DFT results

TaNbCu3Ru3 (P4mm) was studied in PBEsol, where its density of states within about 0.2 eV of the Fermi level equals 0.741 states/eV per atom, its shear modulus (Hill average) equals 83.96 GPa, its Young's modulus (Hill average) equals 223.5 GPa, its elastic constant C11 equals 301.8 GPa, its elastic constant C12 equals 182.7 GPa and its elastic constant C13 equals 188.1 GPa.
Within AM05, Ti4Mo3Ir (No. 47) is found to have a density of states within about 0.2 eV of the Fermi level of 1.095 states/eV per atom.
Zr3S2Se3Te (No. 156) was studied in rVV10, where its density of states within about 0.2 eV of the Fermi level equals 0.224 states/eV per atom, its shear modulus (Hill average) equals 21.15 GPa, its Young's modulus (Hill average) equals 52.71 GPa, its elastic constant C11 equals 100.5 GPa, its elastic constant C12 equals 22.37 GPa and its elastic constant C13 equals 12.45 GPa.
HfTiS3Se (Cm) was studied in rVV10 (remark: doubtful: it relaxed to a cell whose proportions differ from the given one's by over 8%), where its density of states within about 0.2 eV of the Fermi level equals 0.130 states/eV per atom, its shear modulus (Hill average) equals 24.66 GPa, its Young's modulus (Hill average) equals 61.17 GPa, its elastic constant C11 equals 128.1 GPa, its elastic constant C12 equals 27.99 GPa and its elastic constant C13 equals 11.82 GPa.
AgCu2Sn (No. 38) was studied in HSE06, where its density of states within about 0.2 eV of the Fermi level equals 0.227 states/eV per atom.
NbIrRhPt (No. 47) was studied in WC, where its density of states within about 0.2 eV of the Fermi level equals 0.602 states/eV per atom and its mean Fermi velocity equals 4.189 10⁵ m/s.
In2Au2Sn (No. 164) was studied in revTPSS (remark: doubtful), where its density of states within about 0.2 eV of the Fermi level equals 0.378 states/eV per atom.
AuZn5 (No. 189) (under 7.5 GPa pressure) was studied in r2SCAN, where its density of states within about 0.2 eV of the Fermi level equals 0.149 states/eV per atom.